Simulation summary

tetragonal YPt₂InP (space group P4/nmm, No. 129) by PBEsol → density of states within about 0.2 eV of the Fermi energy 0.630 states/eV per atom
ZrNbCl6 (space group Fm-3m) by LDA → density of states within about 0.2 eV of the Fermi energy 0.615 states/eV per atom
AgIn3 (space group I4/mmm), +1% biaxial strain in the (001) plane by LDA → density of states within about 0.2 eV of the Fermi energy 0.408 states/eV per atom, ⟨v_F⟩ 12.76 10⁵ m/s, E_strain 1.388 meV/atom, average of the two in-plane principal stresses (tension taken as positive) 0.962 GPa
monoclinic Li₄NiPdAs₄ (space group C2/m, No. 12) by rSCAN → density of states within about 0.2 eV of the Fermi energy 0.171 states/eV per atom
NbCrN2 (space group P3m1) by r2SCAN → density of states within about 0.2 eV of the Fermi energy 0.425 states/eV per atom, ⟨v_F⟩ 3.915 10⁵ m/s, degree of spin polarisation around E_F 2.27 %, largest single-site spin moment (m_max) 2.036 μB
hexagonal TaN (space group P6₃mc, No. 186) by PBE → density of states within about 0.2 eV of the Fermi energy 0.214 states/eV per atom
orthorhombic CoNbO₄ (space group Cmmm, No. 65), pressure: 15 GPa by PBEsol → density of states within about 0.2 eV of the Fermi energy 0.338 states/eV per atom
LaGa3 (space group Pm-3m) by AM05 (remark: doubtful) → density of states within about 0.2 eV of the Fermi energy 0.511 states/eV per atom